r2SCAN predicts that orthorhombic Pd2ZrSi (Cmcm) has a mean Bader charge on palladium atoms of -0.90 e, a mean Bader charge on zirconium atoms of 1.73 e and a mean Bader charge on silicon atoms of 0.08 e. r2SCAN predicts that orthorhombic MnPdAs (Pnma) has a mean Bader charge on manganese atoms of 0.97 e, a mean Bader charge on palladium atoms of -0.35 e and a mean Bader charge on arsenic atoms of -0.62 e. r2SCAN predicts that hexagonal ordered Ti2Sn0.5Ge0.5N (P-6m2) has a mean Bader charge on titanium atoms of 1.47 e, a mean Bader charge on tin atoms of -0.93 e, a mean Bader charge on germanium atoms of -1.09 e and a mean Bader charge on nitrogen atoms of -1.92 e. r2SCAN predicts that orthorhombic ScMoB2 (Amm2) has a mean Bader charge on scandium atoms of 1.53 e, a mean Bader charge on molybdenum atoms of 0.35 e and a mean Bader charge on boron atoms of -0.94 e. r²SCAN+rVV10 predicts that trigonal La6Ge3Se14 (P3) has a mean Bader charge on lanthanum atoms of 1.86 e, a mean Bader charge on germanium atoms of 0.91 e and a mean Bader charge on selenium atoms of -0.99 e. r2SCAN predicts that rhombohedral CuTi3S6 (R-3) has a mean Bader charge on copper atoms of 0.69 e, a mean Bader charge on titanium atoms of 1.80 e and a mean Bader charge on sulfur atoms of -1.01 e. r2SCAN predicts that monoclinic La3Au2Ge4 (C2/m) has a mean Bader charge on lanthanum atoms of 1.59 e, a mean Bader charge on gold atoms of -1.11 e and a mean Bader charge on germanium atoms of -0.64 e. r2SCAN predicts that monoclinic SrZnC (C2/m) has a mean Bader charge on strontium atoms of 1.47 e, a mean Bader charge on zinc atoms of -0.61 e and a mean Bader charge on carbon atoms of -0.86 e. r²SCAN+rVV10 gives monoclinic IrPdSb6 (C2/m) a mean Bader charge on iridium atoms of -0.87 e, a mean Bader charge on palladium atoms of -0.52 e and a mean Bader charge on antimony atoms of 0.23 e. r2SCAN gives triclinic Li5Cr2N5 (P-1) a mean Bader charge on lithium atoms of 0.88 e, a mean Bader charge on chromium atoms of 1.68 e and a mean Bader charge on nitrogen atoms of -1.55 e. r²SCAN+U predicts that tetragonal FePdTeO6 (P4_2nm) has a mean Bader charge on iron atoms of 1.98 e, a mean Bader charge on palladium atoms of 1.40 e, a mean Bader charge on tellurium atoms of 3.39 e and a mean Bader charge on oxygen atoms of -1.13 e. r2SCAN gives tetragonal U2Ni3PtSi4 (P-4m2) a mean Bader charge on uranium atoms of 1.61 e, a mean Bader charge on nickel atoms of -0.72 e, a mean Bader charge on platinum atoms of -1.71 e and a mean Bader charge on silicon atoms of 0.16 e. r²SCAN+rVV10 predicts that monoclinic PtO2(O2) (C2/m) has a mean Bader charge on platinum atoms of 1.59 e and a mean Bader charge on oxygen atoms of -0.40 e. r2SCAN predicts that Cu4CrSe4 (I-42m) has a mean Bader charge on copper atoms of 0.43 e, a mean Bader charge on chromium atoms of 1.08 e and a mean Bader charge on selenium atoms of -0.70 e. r2SCAN predicts that Tm5(BO3)2F9 (C2/c) has a mean Bader charge on thulium atoms of 2.35 e, a mean Bader charge on boron atoms of 2.43 e, a mean Bader charge on oxygen atoms of -1.55 e and a mean Bader charge on fluorine atoms of -0.81 e. r2SCAN gives tetragonal Sc5Pd4Cu (P4/mmm) a mean Bader charge on scandium atoms of 1.58 e, a mean Bader charge on palladium atoms of -1.61 e and a mean Bader charge on copper atoms of -1.44 e. r2SCAN predicts that orthorhombic CaYNi2Al4 (Amm2) has a mean Bader charge on calcium atoms of 1.32 e, a mean Bader charge on yttrium atoms of 1.60 e, a mean Bader charge on nickel atoms of -3.07 e and a mean Bader charge on aluminum atoms of 0.81 e. r2SCAN gives tetragonal Sr2Pd4Zn3Al (P-4m2) a mean Bader charge on strontium atoms of 1.40 e, a mean Bader charge on palladium atoms of -1.13 e, a mean Bader charge on zinc atoms of 0.11 e and a mean Bader charge on aluminum atoms of 1.39 e. r2SCAN predicts that monoclinic La6Rh2N (P2_1/c) has a mean Bader charge on lanthanum atoms of 1.01 e, a mean Bader charge on rhodium atoms of -2.05 e and a mean Bader charge on nitrogen atoms of -1.79 e. r2SCAN gives triclinic Cu2NiSnS4 (P1) a mean Bader charge on copper atoms of 0.56 e, a mean Bader charge on nickel atoms of 0.73 e, a mean Bader charge on tin atoms of 1.51 e and a mean Bader charge on sulfur atoms of -0.84 e. r2SCAN predicts that cubic HfSb (P2_13) has a mean Bader charge on hafnium atoms of 1.24 e and a mean Bader charge on antimony atoms of -1.24 e. r²SCAN+U gives orthorhombic ZnCoRhO4 (Imma) a mean Bader charge on zinc atoms of 1.34 e, a mean Bader charge on cobalt atoms of 1.51 e, a mean Bader charge on rhodium atoms of 1.37 e and a mean Bader charge on oxygen atoms of -1.05 e. r²SCAN+rVV10 gives monoclinic Rb2Pr2USe6 (C2/m) a mean Bader charge on rubidium atoms of 0.81 e, a mean Bader charge on praseodymium atoms of 1.89 e, a mean Bader charge on uranium atoms of 2.01 e and a mean Bader charge on selenium atoms of -1.23 e. r²SCAN+rVV10 gives rhombohedral As2Se2S (R-3m) a mean Bader charge on arsenic atoms of 0.71 e, a mean Bader charge on selenium atoms of -0.37 e and a mean Bader charge on sulfur atoms of -0.68 e. r²SCAN+rVV10 gives double perovskite Cs2KTbCl6 a mean Bader charge on cesium atoms of 0.90 e, a mean Bader charge on potassium atoms of 0.84 e, a mean Bader charge on terbium atoms of 2.12 e and a mean Bader charge on chlorine atoms of -0.79 e. r2SCAN gives WP2 (C2/m) a mean Bader charge on tungsten atoms of 1.04 e and a mean Bader charge on phosphorus atoms of -0.52 e. r2SCAN predicts that Sr2Pt3Al5 (Cmc21) has a mean Bader charge on strontium atoms of 1.30 e, a mean Bader charge on platinum atoms of -3.23 e and a mean Bader charge on aluminum atoms of 1.42 e. r2SCAN gives hexagonal SrPd3AuIn (P-6m2) a mean Bader charge on strontium atoms of 1.44 e, a mean Bader charge on palladium atoms of -0.45 e, a mean Bader charge on gold atoms of -0.58 e and a mean Bader charge on indium atoms of 0.48 e. r²SCAN+U+rVV10 predicts that K2CrBr4 (P4/mmm) has a mean Bader charge on potassium atoms of 0.85 e, a mean Bader charge on chromium atoms of 1.18 e and a mean Bader charge on bromine atoms of -0.72 e. r2SCAN gives trigonal Dy2O2S (P-3m1) a mean Bader charge on dysprosium atoms of 2.11 e, a mean Bader charge on oxygen atoms of -1.41 e and a mean Bader charge on sulfur atoms of -1.40 e. r2SCAN gives Y2RuGe2 (C2/m) a mean Bader charge on yttrium atoms of 1.61 e, a mean Bader charge on ruthenium atoms of -1.08 e and a mean Bader charge on germanium atoms of -1.07 e. r²SCAN+U predicts that monoclinic Eu2NbVO6 (P2_1/c) has a mean Bader charge on europium atoms of 1.77 e, a mean Bader charge on niobium atoms of 2.75 e, a mean Bader charge on vanadium atoms of 1.80 e and a mean Bader charge on oxygen atoms of -1.35 e.